As2OS2 (space group P1) | r2SCAN+rVV10 shifted to the HSE06 gap | refractive index at long wavelengths: 2.64 | electronic permittivity: 6.96 | refractive index at 589 nm: 2.95 | birefringence at long wavelengths: 0.366 | birefringence at 589 nm: 0.658 | onset of direct absorption at 1 per μm: 1.99 eV
Hg₂TeO₄ (space group C2/c) | r2SCAN+rVV10 shifted to the HSE06 gap | refractive index at long wavelengths: 2.22 | electronic permittivity: 4.95 | refractive index at 589 nm: 2.35 | birefringence at long wavelengths: 0.432 | birefringence at 589 nm: 0.526 | onset of direct absorption at 1 per μm: 2.76 eV
TlRe₆Se₈Cl₃ (space group P1̄) | r2SCAN shifted to the HSE06 gap | refractive index at long wavelengths: 3.01 | electronic permittivity: 9.05 | refractive index at 589 nm: 3.49 | birefringence at long wavelengths: 0.102 | birefringence at 589 nm: 0.210 | onset of direct absorption at 1 per μm: 2.22 eV
AlAsS₄ (space group P4̄2c) | r2SCAN+rVV10 shifted to the HSE06 gap | refractive index at long wavelengths: 2.23 | electronic permittivity: 4.99 | refractive index at 589 nm: 2.34 | birefringence at long wavelengths: 0.059 | birefringence at 589 nm: 0.048 | Abbe number: 14
Ba₄SrAu₂O₈ (space group I4/mmm) | r2SCAN shifted to the HSE06 gap | refractive index at long wavelengths: 2.11 | electronic permittivity: 4.44 | refractive index at 589 nm: 2.17 | birefringence at long wavelengths: 0.211 | birefringence at 589 nm: 0.251 | Abbe number: 22
Li₂Ag₃OsO₆ (space group C2/m) | r2SCAN shifted to the HSE06 gap | refractive index at long wavelengths: 3.46 | electronic permittivity: 11.9 | refractive index at 589 nm: 2.38 | birefringence at long wavelengths: 1.083 | birefringence at 589 nm: 0.772 | onset of direct absorption at 1 per μm: 1.16 eV
Ag₃(SeO₄)F (space group P4̄3m) | r2SCAN shifted to the HSE06 gap | refractive index at long wavelengths: 1.92 | electronic permittivity: 3.68 | refractive index at 589 nm: 1.98 | onset of direct absorption at 1 per μm: 2.95 eV | calculated onset above band gap: 0.95 eV | onset of direct absorption at 10 per μm: 3.78 eV
KPtPS4 (space group I4/mcm) | r2SCAN+rVV10 shifted to the HSE06 gap | refractive index at long wavelengths: 2.15 | electronic permittivity: 4.62 | refractive index at 589 nm: 2.24 | birefringence at long wavelengths: 0.456 | birefringence at 589 nm: 0.547 | Abbe number: 16
CsBaCuF₆ (space group C2/m) | r2SCAN shifted to the HSE06 gap | refractive index at long wavelengths: 1.56 | electronic permittivity: 2.43 | refractive index at 589 nm: 1.59 | birefringence at long wavelengths: 0.079 | birefringence at 589 nm: 0.094 | Abbe number: 18
LiMnFeO₄ (space group Imma) | r2SCAN+U shifted to the HSE06 gap | refractive index at long wavelengths: 2.22 | electronic permittivity: 4.94 | refractive index at 589 nm: 2.34 | birefringence at long wavelengths: 0.094 | birefringence at 589 nm: 0.113 | onset of direct absorption at 1 per μm: 3.57 eV
KCaIrH₆ (space group F4̄3m) | r2SCAN shifted to the HSE06 gap+SOC | refractive index at long wavelengths: 1.90 | electronic permittivity: 3.62 | refractive index at 589 nm: 1.94 | Abbe number: 30 | onset of direct absorption at 1 per μm: 4.83 eV | calculated onset above band gap: 0.57 eV
MoOCl4 (space group P-1) | r2SCAN+rVV10 shifted to the HSE06 gap | refractive index at long wavelengths: 2.24 | electronic permittivity: 5.03 | refractive index at 589 nm: 2.58 | birefringence at long wavelengths: 0.386 | birefringence at 589 nm: 0.773 | onset of direct absorption at 1 per μm: 2.40 eV